Calculated properties

Crystal  Space group  System  Method  Calculated VBM–CBM gap [eV]  experiment
MnRhSb  F-43m, cubic  -  hybrid DFT (HSE06)  0.00  -
MgPb2I6  C2/m  +3% uniaxial strain along [010], other dimensions held  HSE06+D3(BJ)  3.14  -
Pt3GeSi2  C222  -  DFT (LDA)  0.00  -
ordered In2S0.5Se2.5  C2/m, monoclinic  -  vdW-DF  0.00  -
AlSb  F-43m, cubic  +0.8% biaxial strain parallel to (110)  DFT-PBEsol  1.07  unstrained AlSb (zincblende, F-43m): band gap 1.62 eV
Mg5S3SeTe  Imm2, orthorhombic  shear strain of +6.75% between the [100] and [010] directions  CAM-B3LYP  5.29  -
BaZrF6  Cmme, orthorhombic  +1.5% biaxial strain parallel to (001)  DD-r2SCANH  11.85  -
Co3RhSi8  Pm-3m  -  MS-B86bl  0.00  -